{"formula": "AlN", "case": "(0001) biaxial strain, ε = -2.4%", "xc": "LDA", "total energy per atom referenced to zero strain [meV atom⁻¹]": 19.32, "avg. in-plane stress (+ = tension) [GPa]": -12.51}
{"formula": "CdZn3O4", "sg": "Cm, #8", "xc": "GGA-PBE", "remark": "without LO-TO splitting", "top zone-centre optical mode [cm⁻¹]": 507}